[transition-state theory on r2SCAN+rVV10 (no better than guessing on published processes)] bare Mo(110) as against amorphous SiO2 with 4.1 × 10¹⁴ OH/cm², initial uptake of Mo(C6H6)2 after the inhibitor aniline (100 Pa; a full layer wherever it stays), precursor partial pressure 10 Pa (remark: this method missed its lab check on sticking probabilities; first steps on ideal surfaces, not a film's selectivity; one patch of a glass that a learned potential made; the limits are for a further step that takes 1 s or no time; the slab has a lower form; this approach missed its lab check on selectivity; uptake on Mo(110) is rough; uptake on SiO2 may be too low): minimum log10 ratio of the uptake rate on Mo(110) to that on SiO2 at 150 °C = -15.2, minimum log10 ratio of the uptake rate on Mo(110) to that on SiO2 at 250 °C = -12.4, minimum log10 ratio of the uptake rate on Mo(110) to that on SiO2 at 350 °C = -10.4, upper bound for the uptake rate on Mo(110) relative to that on SiO2, as log10, at 150 °C = -12.3, upper bound for the uptake rate on Mo(110) relative to that on SiO2, as log10, at 250 °C = -7.4, upper bound for the uptake rate on Mo(110) relative to that on SiO2, as log10, at 350 °C = -4.1